wurtzite GaN (space group P63mc), Cd on Ga's site next to interstitial F, charge -1, spin 1/2, about C1 symmetry, nucleus: Cd with 4 N at 2.15 to 2.52 Å and 1 F at 2.37 Å, part of the defect, 2.52 Å from the atom with the most spin / HSE06 hybrid DFT (remark: the isotropic part lacks core polarization) / principal ¹¹¹Cd hyperfine value (smallest in size): 154 MHz / principal ¹¹¹Cd hyperfine value (middle in size): 217 MHz / principal ¹¹¹Cd hyperfine value (largest in size): 222 MHz